{"compound": "O2 molecule at an interstitial site in amorphous InGaZnO with an In:Ga:Zn ratio of 3:1:1", "system": "adjacent to a void, where the charge 0 state is a triplet O2 molecule with no metal bound to either O, Fermi energy at the conduction band edge, relative to gaseous O2", "method": "DFT-r2SCAN", "remark": "a learned potential made the glass; not checked against measurements, and a related check on crystals missed; without dispersion; one site in one model; in a larger cell the conduction band may take its electrons", "defect formation energy E^f[X^q] for q = -1 [eV]": 0.54}